First-principles data

otherwise H-covered Si(001)-2×1 with rebonded SB steps, reaction SnCl4(g) → SnCl3* + Cl* (dissociative adsorption) at the two atoms of the upper terrace's last dimer (bare Si and bare Si), 4.73 nm² cell; r2SCAN+rVV10 (remark: this method missed its lab check on barriers; a bare dimer is flat rather than buckled in some state; no saddle was found); activation energy from the start of the reaction path: 0.00 eV
methylated amorphous SiO2 as a model for SiOCH, with 2.8 Si–CH3 nm⁻² and 1.4 OH nm⁻², reaction CH3O3S* + H* → MeSO3H at a full inhibitor layer of methanesulfonic acid (bound by MeSO3H + OH* → CH3SO3* + H2O; 0.7 per nm²), 1.45 nm² cell; HSE06-D3(BJ)//r2SCAN+rVV10 (remark: r2SCAN+rVV10 missed its lab check on layers' densities and losses; a lower path may exist; one patch of a glass that a learned potential made; the products lie above the transition state; the saddle may be that of another motion; the slab may have a lower form); activation energy barrier: 1.06 eV
otherwise H-covered 4H-SiC(000-1) with bilayer steps, reaction SiCl4(g) → SiCl3* + Cl* (dissociative adsorption; SiCl3 goes to the C atom and Cl to the Si atom) at an atom of a step's edge and a top atom bonded to it (bare Si and bare C), 2.62 nm² cell; RPBE//r2SCAN+rVV10 (remark: r2SCAN+rVV10 missed its lab check on barriers); activation barrier from the adsorbed state: 0.37 eV; relative energy of the transition state (zero = separated reactants): 0.61 eV; reverse barrier: 2.53 eV; overall energy barrier (largest rise from any state to a later one): 0.61 eV
clean Si(001)-(2×1), reaction SiHCl3(g) → SiCl3* + H* (dissociative adsorption; SiCl3 goes to the Ge atom and H to the Si atom) at neighbouring atoms of two dimers in one row (bare Si and bare Ge), 2.36 nm² cell; HSE06-D3(BJ)//r2SCAN+rVV10 (remark: r2SCAN+rVV10 missed its lab check on barriers; the path was followed in a higher electronic state); activation barrier from the adsorbed state: 0.46 eV; relative energy of the transition state (zero = separated reactants): -0.14 eV; reverse barrier: 2.03 eV; overall energy barrier (largest rise from any state to a later one): 0.46 eV